SrMg2O3(001) in Immm, outermost layer Mg, subsurface O, from the bulk band edges | r2SCAN | ionization energy 4.62 eV
La5Si3O13(10-11) in P6_3/m, outermost layer half a layer of O, subsurface La, O, half a layer of O and LaSiO, from the bulk band edges | HSE06 | ionization energy 2.50 eV